First-principles data

Within RPBE, H at the Σ13 (320)[001] symmetric tilt grain boundary in fcc Cu (1.45 solute atoms per nm²) (remark: the same calculation in r2SCAN missed its lab check) is found to have a segregation energy at the most favorable segregation site, referenced to the lowest-energy bulk Cu site (negative means segregation is favorable) of -0.19 eV.